Calculated properties

transition-state theory on rev-vdW-DF2//r2SCAN+rVV10 (no better than guessing on published processes) gives the initial uptake of dicarbonyl(methylcyclopentadienyl)(nitrosyl)molybdenum with no inhibitor on clean W(110) vs. a-Si<sub>3</sub>N<sub>4</sub> bearing 4.3 NH<sub>2</sub>/nm² and 4.3 NH/nm² (P<sub>prec</sub> = 10 Pa) (remark: this method missed its lab check on sticking probabilities; first steps on ideal surfaces, not a film's selectivity; one patch of a glass that a learned potential made; the slab has a lower form; this approach missed its lab check on selectivity; uptake on W(110) may be too high) a log10 of the uptake rate on W(110) over that on Si3N4 (150 °C) of 12.9, a log10 of the uptake rate on W(110) over that on Si3N4 (250 °C) of 11.5 and a log10 of the uptake rate on W(110) over that on Si3N4 (350 °C) of 10.5.